Simulation summary

NbO6Pb2Sc (#38)
functional: WC
remark: doubtful: it includes the strain energy of another functional's geometry
ΔH_f: -2.36 eV per atom